crystal	space group	functional	result
orthorhombic RhIrCa₂N₂	Pmmm	DFT (PBEsol)	average DOS within approximately ±0.4 eV of the Fermi level 0.409 states/eV per atom
monoclinic Pt₈Ir₃Co	C2/m	r2SCAN meta-GGA	average DOS within approximately ±0.4 eV of the Fermi level 1.147 states/eV per atom; spin polarization P close to the Fermi level -2.10 %; largest local magnetic moment (spin contribution) 2.296 μ_B